Q: What does r2SCAN meta-GGA give for tetragonal Cu2CaBS4 (No. 121)?
A: The imaginary part of the interband dielectric function at 0.5 eV is 25, the imaginary part of the interband dielectric function at 0.75 eV is 12, the imaginary part of the interband dielectric function at 1 eV is 2.4, the imaginary part of the interband dielectric function at 1.25 eV is 2.6, the imaginary part of the interband dielectric function at 1.5 eV is 2.4 and the imaginary part of the interband dielectric function at 2 eV is 1.5.

Task: estimate the r2SCAN meta-GGA result for CaAgSn2S4 (P2/m).
Answer: imaginary part of the interband dielectric function at 0.5 eV 7.5, imaginary part of the interband dielectric function at 0.75 eV 11, imaginary part of the interband dielectric function at 1 eV 5.6, imaginary part of the interband dielectric function at 1.25 eV 0.40, imaginary part of the interband dielectric function at 1.5 eV 0.85 and imaginary part of the interband dielectric function at 2 eV 6.8

Q: What does r2SCAN meta-GGA give for Ti4InC2 (R-3m)?
A: The imaginary part of the interband dielectric function at 0.5 eV is 39, the imaginary part of the interband dielectric function at 0.75 eV is 37, the imaginary part of the interband dielectric function at 1 eV is 27, the imaginary part of the interband dielectric function at 1.25 eV is 18, the imaginary part of the interband dielectric function at 1.5 eV is 20 and the imaginary part of the interband dielectric function at 2 eV is 17.

Q: What does r2SCAN meta-GGA give for trigonal Cu4Mg3Sc2 (No. 164)?
A: The imaginary part of the interband dielectric function at 0.5 eV is 78, the imaginary part of the interband dielectric function at 0.75 eV is 40, the imaginary part of the interband dielectric function at 1 eV is 32, the imaginary part of the interband dielectric function at 1.25 eV is 21, the imaginary part of the interband dielectric function at 1.5 eV is 16 and the imaginary part of the interband dielectric function at 2 eV is 9.7.

Q: What does r2SCAN meta-GGA give for CaPt5As (R-3)?
A: The imaginary part of the interband dielectric function at 0.5 eV is 86, the imaginary part of the interband dielectric function at 0.75 eV is 53, the imaginary part of the interband dielectric function at 1 eV is 50, the imaginary part of the interband dielectric function at 1.25 eV is 40, the imaginary part of the interband dielectric function at 1.5 eV is 31 and the imaginary part of the interband dielectric function at 2 eV is 25.

Q: What does r2SCAN meta-GGA give for cubic Al12RhLa4 (No. 229)?
A: The imaginary part of the interband dielectric function at 0.5 eV is 68, the imaginary part of the interband dielectric function at 0.75 eV is 39, the imaginary part of the interband dielectric function at 1 eV is 44, the imaginary part of the interband dielectric function at 1.25 eV is 34, the imaginary part of the interband dielectric function at 1.5 eV is 28 and the imaginary part of the interband dielectric function at 2 eV is 27.

Task: estimate the r2SCAN meta-GGA result for orthorhombic Al5ZnRh6 (No. 65).
Answer: imaginary part of the interband dielectric function at 3 eV 13 and imaginary part of the interband dielectric function at 5 eV 4.6

Q: What does r2SCAN meta-GGA give for hexagonal InAuBa (No. 189)?
A: The imaginary part of the interband dielectric function at 3 eV is 12 and the imaginary part of the interband dielectric function at 5 eV is 4.9.

Q: What does r2SCAN meta-GGA give for monoclinic Ti6OS2 (No. 12)?
A: The imaginary part of the interband dielectric function at 3 eV is 14 and the imaginary part of the interband dielectric function at 5 eV is 7.3.

Q: What does r2SCAN meta-GGA give for rhombohedral Au4Ca2SrBa (No. 166)?
A: The imaginary part of the interband dielectric function at 0.5 eV is 54, the imaginary part of the interband dielectric function at 0.75 eV is 33, the imaginary part of the interband dielectric function at 1 eV is 27, the imaginary part of the interband dielectric function at 1.25 eV is 19, the imaginary part of the interband dielectric function at 1.5 eV is 13 and the imaginary part of the interband dielectric function at 2 eV is 5.8.

Task: estimate the r2SCAN meta-GGA result for orthorhombic Ag5Sb (No. 38).
Answer: imaginary part of the interband dielectric function at 3 eV 7.4 and imaginary part of the interband dielectric function at 5 eV 4.2

Q: What does r2SCAN meta-GGA give for tetragonal Sn2Cu2La (No. 129)?
A: The imaginary part of the interband dielectric function at 3 eV is 14 and the imaginary part of the interband dielectric function at 5 eV is 8.3.

Task: estimate the r2SCAN meta-GGA result for orthorhombic ReTbB4 (No. 55).
Answer: imaginary part of the interband dielectric function at 0.5 eV 57, imaginary part of the interband dielectric function at 0.75 eV 21, imaginary part of the interband dielectric function at 1 eV 11, imaginary part of the interband dielectric function at 1.25 eV 16, imaginary part of the interband dielectric function at 1.5 eV 17 and imaginary part of the interband dielectric function at 2 eV 15

Task: estimate the r2SCAN meta-GGA result for orthorhombic Al3CuSc2YGe2 (No. 38).
Answer: imaginary part of the interband dielectric function at 0.5 eV 30, imaginary part of the interband dielectric function at 0.75 eV 19, imaginary part of the interband dielectric function at 1 eV 20, imaginary part of the interband dielectric function at 1.25 eV 31, imaginary part of the interband dielectric function at 1.5 eV 31 and imaginary part of the interband dielectric function at 2 eV 24

Task: estimate the r2SCAN meta-GGA result for tetragonal Al15Ga3Cu2La5 (No. 107).
Answer: imaginary part of the interband dielectric function at 0.5 eV 106, imaginary part of the interband dielectric function at 0.75 eV 63, imaginary part of the interband dielectric function at 1 eV 47, imaginary part of the interband dielectric function at 1.25 eV 36, imaginary part of the interband dielectric function at 1.5 eV 31 and imaginary part of the interband dielectric function at 2 eV 25

Task: estimate the r2SCAN meta-GGA result for trigonal Ce2PO2 (No. 164).
Answer: imaginary part of the interband dielectric function at 0.5 eV 4.2, imaginary part of the interband dielectric function at 0.75 eV 1.6, imaginary part of the interband dielectric function at 1 eV 1.2, imaginary part of the interband dielectric function at 1.25 eV 1.1, imaginary part of the interband dielectric function at 1.5 eV 4.8 and imaginary part of the interband dielectric function at 2 eV 8.4

Q: What does r2SCAN meta-GGA give for tetragonal Sn3Ga5Ba2 (No. 115)?
A: The imaginary part of the interband dielectric function at 0.5 eV is 54, the imaginary part of the interband dielectric function at 0.75 eV is 36, the imaginary part of the interband dielectric function at 1 eV is 26, the imaginary part of the interband dielectric function at 1.25 eV is 23, the imaginary part of the interband dielectric function at 1.5 eV is 22 and the imaginary part of the interband dielectric function at 2 eV is 31.

Task: estimate the r2SCAN meta-GGA result for monoclinic GaCu3Zr (No. 11).
Answer: imaginary part of the interband dielectric function at 0.5 eV 66, imaginary part of the interband dielectric function at 0.75 eV 55, imaginary part of the interband dielectric function at 1 eV 42, imaginary part of the interband dielectric function at 1.25 eV 34, imaginary part of the interband dielectric function at 1.5 eV 26 and imaginary part of the interband dielectric function at 2 eV 18

Q: What does r2SCAN meta-GGA give for tetragonal Sn3Pt4La2Ge (No. 115)?
A: The imaginary part of the interband dielectric function at 0.5 eV is 64, the imaginary part of the interband dielectric function at 0.75 eV is 45, the imaginary part of the interband dielectric function at 1 eV is 28, the imaginary part of the interband dielectric function at 1.25 eV is 21, the imaginary part of the interband dielectric function at 1.5 eV is 17 and the imaginary part of the interband dielectric function at 2 eV is 13.

Task: estimate the r2SCAN meta-GGA result for hexagonal PdPrSb (No. 194).
Answer: imaginary part of the interband dielectric function at 0.5 eV 2.4, imaginary part of the interband dielectric function at 0.75 eV 1.7, imaginary part of the interband dielectric function at 1 eV 3.6, imaginary part of the interband dielectric function at 1.25 eV 39, imaginary part of the interband dielectric function at 1.5 eV 28 and imaginary part of the interband dielectric function at 2 eV 18

Q: What does r2SCAN meta-GGA give for Mn4Co3Pt (Pmmm)?
A: The imaginary part of the interband dielectric function at 0.5 eV is 47, the imaginary part of the interband dielectric function at 0.75 eV is 25, the imaginary part of the interband dielectric function at 1 eV is 19, the imaginary part of the interband dielectric function at 1.25 eV is 17, the imaginary part of the interband dielectric function at 1.5 eV is 13 and the imaginary part of the interband dielectric function at 2 eV is 15.

Task: estimate the r2SCAN meta-GGA result for Ag2AlSn (P4/mmm).
Answer: imaginary part of the interband dielectric function at 0.5 eV 33, imaginary part of the interband dielectric function at 0.75 eV 38, imaginary part of the interband dielectric function at 1 eV 50, imaginary part of the interband dielectric function at 1.25 eV 48, imaginary part of the interband dielectric function at 1.5 eV 44 and imaginary part of the interband dielectric function at 2 eV 25

Task: estimate the r2SCAN meta-GGA result for orthorhombic Mo2NbSi6 (No. 21).
Answer: imaginary part of the interband dielectric function at 0.5 eV 22, imaginary part of the interband dielectric function at 0.75 eV 12, imaginary part of the interband dielectric function at 1 eV 6.3, imaginary part of the interband dielectric function at 1.25 eV 5.4, imaginary part of the interband dielectric function at 1.5 eV 13 and imaginary part of the interband dielectric function at 2 eV 22

Task: estimate the r2SCAN meta-GGA result for tetragonal WNb7 (No. 139).
Answer: imaginary part of the interband dielectric function at 3 eV 20 and imaginary part of the interband dielectric function at 5 eV 24